Calculated properties

With LAK on r2SCAN geometries, we obtain for an O atom (bonded to 4 Zn; 3.86 Å from the defect) at an O vacancy with one H 3.5 Å away (charge -1; as H on metal; the missing O was bonded to 1 In and 3 Zn; the metals nearest to the vacant site are In at 1.6 Å, Zn at 1.9 Å, Zn at 2.6 Å, Zn at 2.6 Å and Zn at 3.0 Å) in a-InZnO (In:Zn = 1:5) (remark: such values missed their lab check; a learned potential made the glass; metals trap two of the electrons, and in HSE06 such forms are almost never as stable as charge +1; includes a lasting rearrangement of the glass) a nuclear quadrupole coupling constant C_Q of ¹⁷O of 1.29 MHz.
With rev-vdW-DF2, we obtain for HI adsorbed on Mo(110) precovered with 1.7 C6H6 per nm² (1.75 nm² cell) (remark: this method missed its lab check on clean surfaces) a binding energy to the surface (negative if bound) of -0.91 eV.
With DD-RSH-CAM, we obtain for a Crᵢ center in yttrium aluminum garnet (YAG) (remark: a lower state may be missing; less sure for a partly filled d or f shell; a charge may not be stable; an unsure finite-size correction; the carriers may be the host's own; the host's gap may be too wide; this method missed its lab check) a (4+/5+) defect level above the top of the valence band of 0.14 eV and a (4+/5+) defect level below the bottom of the conduction band of 7.94 eV.
With r2SCAN+rVV10, we obtain for the ligand transfer O* + POCl3 → O-POCl2* + Cl*, which hands Cl to a top In atom (originally bonded to 5 O) on clean bixbyite In₂O₃(111) (periodic surface cell, 1.78 nm² in area) (remark: not checked against measurements; the ligand ends on another atom) a reaction energy from the separated reactants to the product of -3.16 eV and an energy of reaction at the most stable site found, referenced to the separated reactants of -3.48 eV.
With LDA on r2SCAN+rVV10 geometries, we obtain for a shorted capacitor of polar (Pca21) Hf0.5Zr0.5O2 (001) between Ti-ended TiN(111) electrodes (8 cation planes thick, ordered alloy, rock-salt TiN strained to fit the film, abrupt single-domain model, polarization counted from cubic fluorite, with 1/6 O added for each outermost cation at its top interface, at the bottom electrode) (remark: the same calculation in r2SCAN+rVV10 missed its lab check; sensitive to spin; includes any change in the interface's bonding) a ΔΦ_B for electrons (P away from electrode − P toward electrode) of 0.45 eV.
With r2SCAN, we obtain for an O atom (bonded to 2 Ga; to 1 In and 2 Ga without the defect; 3.87 Å from the defect) at interstitial H (charge -1; as a hydroxyl; nearest metals Ga at 2.3 Å, Zn at 2.6 Å, Ga at 2.6 Å, In at 2.8 Å and Zn at 2.9 Å) in amorphous oxide with a metal composition of In:Ga:Zn = 1:4:1 (remark: not checked against measurements; a learned potential made the glass; metals trap two of the electrons, and in HSE06 such forms are almost never as stable as charge +1; includes a lasting rearrangement of the glass; without the cell's charged background, about 0.2 eV higher per unit of positive charge; with the core hole its sign may differ) an O 1s XPS binding energy shift (initial-state approximation) referenced to the mean of all O sites in the defect-free film of -0.51 eV and an initial-state ΔBE(O 1s) vs. the same atom without the defect of -1.39 eV.
With HSE06, we obtain for a Cᵢ center in cubic gallium arsenide (μ_tot(q = +1) = 1 μB, μ_tot(q = 0) = 2 μB, q = +1 in a metastable atomic configuration) (remark: the spin is unsure) a (0/1+) defect level above the top of the valence band of 0.22 eV and a (0/1+) defect level below the bottom of the conduction band of 1.13 eV.
With RPBE//rev-vdW-DF2, we obtain for the reaction Ni(CH2CHCH2)Cp(g) + 3/2 (CH3)3CNH2(g) → Ni(s) + 25/6 CH3CHCH2(g) + 3/2 HCN(g) (remark: this method missed its lab check, putting depositions too far uphill) a ZPE-uncorrected reaction energy (electronic energies only) of 1.84 eV, a Gibbs reaction energy at 200 °C, all gases at 1 bar each of -1.25 eV, a Gibbs reaction energy at 300 °C, all gases at 1 bar each of -1.83 eV and a Gibbs reaction energy at 400 °C, all gases at 1 bar each of -2.40 eV.
Calculations on a nearest-neighbor Sn_Si–Naᵢ pair in α-quartz silica (charge 0, spin 1/2, about C1 symmetry, nucleus: O with 1 Si at 1.60 Å, 1 Sn at 2.05 Å and 1 Na at 2.42 Å, 2.05 Å from the atom with the most spin) with HSE06 yield a ¹⁷O HFC principal value A_ii (lowest in magnitude) of -69.0 MHz, a principal component of A(¹⁷O) with the second-largest magnitude of -69.3 MHz, a largest-magnitude principal value of the ¹⁷O hyperfine tensor of -152 MHz and an A_iso^core(¹⁷O) of 22.0 MHz.
With detailed balance with unit sticking on optB88-vdW//rev-vdW-DF2, we obtain for the CO adsorbate on the Si/Ti-terminated Ti₅Si₃(0001) facet (remark: the same calculation in rev-vdW-DF2 missed its lab check on binding energies; the program warned about an electronic state) a log10 of the desorption rate constant in s⁻¹ at 200 °C of -9.7, a log10 of the desorption rate constant in s⁻¹ at 300 °C of -5.1 and a log10 of the desorption rate constant in s⁻¹ at 400 °C of -1.9.
With ωB97M-V/SMD//B3LYP-D4 with no outer waters, we obtain for aqueous complex formation ([Sn(NH₂OH)(H₂O)₄]^2+ + NH₂OH = [Sn(NH₂OH)₂(H₂O)₂]^2+ + 2 H₂O) (ligand, in any protonation state: hydroxylamine) (remark: this method missed its lab check; the method's mean absolute error on like measurements is 9.3 log units) a common logarithm of the equilibrium binding constant at 25 °C of 3.7 and a standard-state reaction Gibbs free energy (25 °C) of -21.2 kJ/mol.
With PBEsol on HSE06 geometries, we obtain for Si on C's site next to interstitial C in 4H-SiC (P63mc) (4H polytype, charge +1, spin 1/2, on the quasi-cubic site of C, about Cs symmetry, nucleus: C with 1 C at 1.43 Å and 3 Si at 1.81 to 1.85 Å, 1.43 Å from the atom with the most spin) (remark: this charge is never the stable one) an A_iso(¹³C) of -9.03 MHz, a ¹³C anisotropic hyperfine parameter b (A∥ = a + 2b) of 7.06 MHz and an atomic spin population (Voronoi partitioning) of 0.068 electrons.
Calculations on SiH₂Cl₂ on NiSi(111) with mixed Ni/Si termination and a dmap precoverage of 1.9 per nm² (1.54 nm² cell, dmap: 1-dimethylamino-2-propoxide) with rev-vdW-DF2 (remark: an adsorbed state may be short-lived; only a state on top of the layer, and a chemisorbed one may have been missed; the layer has a lower arrangement that the search missed) yield a maximum Cl-Si bond length within the adsorbate of 2.07 angstrom and a silicon–hydrogen bond length in the adsorbate of 1.48 angstrom.
Calculations on S substituted for the threefold-coordinated N of a dangling bond backed by three Ga, near the interface of SiO₂ with the polar faces of Al₀.₂₅Ga₀.₇₅N (in the Al₀.₂₅Ga₀.₇₅N, 1.1 Å away from interface 2 with SiO₂, nitrogen face (000-1)) with TASK (remark: one site in one model; shallow levels aren't counted; the defect moves or rebonds away from this site) yield a charge state with minimum formation energy at the Al₀.₂₅Ga₀.₇₅N VBM of 2 e and a stable charge state for the Fermi level at the Al₀.₂₅Ga₀.₇₅N conduction band minimum of 0.00 e.
With r2SCAN on HSE06 geometries, we obtain for Ga on Al's site next to Y on Al's site in α-Al2O3 (R-3c) (charge +1, spin 1/2, about C1 symmetry) a combined contribution of all aluminum atoms to the net spin magnetisation of -0.02 electrons, a combined contribution of all gallium atoms to the net spin magnetisation of 0.00 electrons, a combined contribution of all oxygen atoms to the net spin magnetisation of 1.02 electrons and a combined contribution of all yttrium atoms to the net spin magnetisation of 0.01 electrons.
With r2SCAN+rVV10 with PBEsol's Born charges and ε∞, we obtain for the Ruddlesden–Popper (RP) compound Ba₄Ti₃O₁₀ ((001) film at 0% biaxial strain, space group Fmm2, the ideal Ruddlesden-Popper cell's axes a ≤ b, single domain at 0 K and fixed strain) (remark: this method missed its lab check; the cell is polar, so this may be a frozen ferroelectric's response) an average static dielectric constant of 45.7, an out-of-plane ε(0) of 38.0, a static dielectric tensor component ε_aa of 49.6, a b-axis static dielectric constant of 49.6 and a c-axis static dielectric constant of 38.0.
With r2SCAN, we obtain for an extra Ir atom in amorphous La2Si2O7 (charge 0, mean over cells' lowest sites) (remark: this method missed its lab check; a learned potential made the glass) a d_NN of Ir of 1.93 angstrom.
Calculations on an O atom (bonded to 1 In, 1 Ga and 1 Zn; to 2 In, 1 Ga and 1 Zn without the defect; 3.11 Å from the defect) at an O vacancy holding one H (charge +1; as H on metal; the missing O was bonded to 4 In; nearest metals In at 2.1 Å, In at 2.3 Å, In at 2.5 Å, In at 2.6 Å and Ga at 3.3 Å) in amorphous oxide with a metal composition of In:Ga:Zn = 4:1:1 with r2SCAN (remark: not checked against measurements; a learned potential made the glass; without the cell's charged background, about 0.2 eV higher per unit of positive charge; with the core hole its sign may differ) yield an O 1s XPS binding energy shift (initial-state approximation) referenced to the mean of all O sites in the defect-free film of -0.11 eV and an initial-state ΔBE(O 1s) vs. the same atom without the defect of -0.10 eV.
Calculations on an N vacancy near the interface of pseudomorphic Al0.5Ga0.5N on GaN(0001) (3.6 Å into the GaN from interface 2, the N face, (000-1), of GaN against Al0.5Ga0.5N, at a site bonded to 4 Ga) with HSE06 (remark: one site in one model) yield a total spin moment in charge state +2 of 1 Bohr magnetons, a shortest Ga-Ga distance across the vacancy in charge state +2 of 3.50 angstrom and a largest Hirshfeld-projected spin on any one atom, an Ga atom, charge state +2 of 0.16 Bohr magnetons.
With HSE06, we obtain for a Pb_Hf center in m-hafnium oxide (charge -1, spin 1/2, about C1 symmetry, nucleus: O with 3 Hf at 2.12 to 2.21 Å and 1 Pb at 2.40 Å, 2.4 Å from the atom with the most spin) (remark: this charge is never the stable one) a ¹⁷O HFC principal value A_ii (lowest in magnitude) of -22.4 MHz, a principal component of A(¹⁷O) with the second-largest magnitude of -22.5 MHz, a largest-magnitude principal value of the ¹⁷O hyperfine tensor of -53.3 MHz and an A_iso^core(¹⁷O) of 8.16 MHz.
Calculations on a 6-atom rhenium nucleus on the surface of monolayer WS₂ (unreacted adsorbed state) with rev-vdW-DF2 (remark: the same calculation in r2SCAN+rVV10 missed its lab check) yield a ΔE(upright or heaped − flat-lying) of -2.62 eV.
With DD-PBE0 on HSE06 geometries, we obtain for a nearest-neighbor Li_Ga–V_N pair in wurtzite gallium nitride (P6₃mc) (charge 0, spin 1/2, about Cs symmetry, nucleus: Ga with 4 N at 1.94 to 1.97 Å, 3.08 Å from the atom with the most spin, mean of 2 alike) (remark: this charge is never the stable one; rough, as it's sensitive to the k-mesh; the isotropic part lacks core polarization) a ⁶⁹Ga isotropic hyperfine coupling of 29.1 MHz and a b(⁶⁹Ga) (axial hf term, A∥ = a + 2b) of 1.57 MHz.
With PBEsol on rescaled r2SCAN geometries, we obtain for B migration by the interstitial mechanism in TaSi2 (P6222) (remark: not checked against measurements) a migration barrier for 3D diffusion without ZPE correction of 2.13 eV and an E_m for 3D diffusion (incl. r2SCAN ZPE) of 2.11 eV.
With LAK on r2SCAN geometries, we obtain for an O atom (bonded to 2 In and 1 Zn; 3.83 Å from the defect) at interstitial H (charge -1; as a hydroxyl; nearest metals Zn at 2.4 Å, In at 2.6 Å, Ga at 2.6 Å, In at 2.7 Å and In at 2.9 Å) in amorphous oxide with a metal composition of In:Ga:Zn = 3:1:1 (remark: such values missed their lab check; a learned potential made the glass; metals trap two of the electrons, and in HSE06 such forms are almost never as stable as charge +1; includes a lasting rearrangement of the glass) a nuclear quadrupole coupling constant C_Q of ¹⁷O of 3.61 MHz.
Calculations on an O atom (bonded to 1 In, 1 Ga and 1 Zn; 3.61 Å from the defect) at an O vacancy with two H 3.6 and 3.9 Å away (charge +2; as one H on metal and a hydroxyl; the missing O was bonded to 1 In and 3 Zn; the metals nearest to the vacant site are Zn at 1.7 Å, Zn at 2.2 Å, Zn at 2.2 Å, In at 2.5 Å and Zn at 3.0 Å) in amorphous oxide with a metal composition of In:Ga:Zn = 2:1:3 with HSE06 on r2SCAN geometries (remark: such values missed their lab check; a learned potential made the glass) yield a nuclear quadrupole coupling constant C_Q of ¹⁷O of 4.35 MHz.
With r2SCAN + T-matrix, we obtain for a Si_Zr center in baddeleyite (zirconia) (charge-neutral defect, Si displaced from the lattice site after relaxation) (remark: not checked against measurements; the host's anharmonic force constants fit less well than usual) a lowest frequency of resonant phonon scattering, identified from phase shifts, sharp or broad of 7.5 THz.
Calculations on Cl trapped at a vacancy of C in Ta2C (P-3m1) (Cl next to 6 Ta, including the vacancy's formation, Cl taken from HCl with release of H2, removed C referred to the pure element) with PBEsol on rescaled r2SCAN geometries (remark: not checked against measurements) yield an E_sol (no ZPE) of 4.81 eV and a ΔE_sol (with r2SCAN ZPE correction) of 4.84 eV.
Calculations on Si₃Ge in the P-4m2 structure with 1.04% substitution of Si by N (3.8×10²⁰ cm⁻³) (ordered alloy, supercell with periodic neutral dopants, site neighbouring 4 Si, lattice constants from r2SCAN for the undoped host, m site, no spin-orbit) with TASK on r2SCAN geometries (remark: not checked against measurements; another form is close in energy, and other methods may prefer it) yield a magnetic moment per dopant atom of 1 Bohr magnetons, a local magnetization on N of 0.05 Bohr magnetons and a moment carried by the atoms neighbouring nitrogen of 0.29 Bohr magnetons.
Calculations on the reaction TiCpCl3* → Ti(cyclo[CCHCHCHCH])Cl3* + H* on Al-terminated γ-TiAl(110) precovered with 3.7 CH3CH(CH2)CH3 per nm² (slab area 1.37 × 10⁻¹⁴ cm² per cell) with optB88-vdW//rev-vdW-DF2 (remark: the same calculation in rev-vdW-DF2 missed its lab check on clean surfaces' barriers; the surface itself rearranges; the layer rearranges into a higher form than its reference, and a lower one may exist; may include a further rebuilding of the surface) yield a forward barrier E_a,fwd, referenced to the adsorbed reactant of 1.85 eV and a TS energy vs. gas-phase reactant of 1.11 eV.
Calculations on B bound to the Ni vacancy in dinickel silicide (Pnma) (the lowest of the inequivalent Ni sites, B next to 8 Ni, one Si atom moved from its own site to a site of Ni, including the vacancy's formation, B taken from α-rhombohedral B, removed Ni referred to the pure element) with RPBE on rescaled r2SCAN geometries (remark: not checked against measurements) yield an E_sol (no ZPE) of 2.58 eV.
Calculations on Cl bound to the Ti vacancy in titanium diboride (P6/mmm) with r2SCAN (remark: not checked against measurements) yield a base-10 logarithm of the number of vacancies per host atom needed to bind half of the chlorine atoms at 100 °C of -92.9, a base-10 logarithm of the number of vacancies per host atom needed to bind half of the chlorine atoms at 400 °C of -52.1 and a base-10 logarithm of the number of vacancies per host atom needed to bind half of the chlorine atoms at 800 °C of -33.2.
With TASK, we obtain for substitutional zinc (Zn_Al) near the interface in an amorphous Al₂O₃-on-In₃GaZn₂O₈ stack, both layers amorphous (z = 5.2 Å into a-Al₂O₃ (z = 0 at interface 1), bonding neighbors: 5 O) (remark: one site in one model; shallow levels aren't counted) a stable charge state q at E_F = E_V (amorphous In₃GaZn₂O₈) of 0.00 e and a stable charge q with the Fermi energy at the amorphous In₃GaZn₂O₈ conduction-band edge of -1 e.